MS2 gives hexagonal K3Bi (space group P6_3/mmc) (remark: doubtful: it includes the strain energy of another functional's geometry) a formation energy from the elements of -0.36 eV/atom. Experiment gives it a formation enthalpy of -226.5 kJ/mol.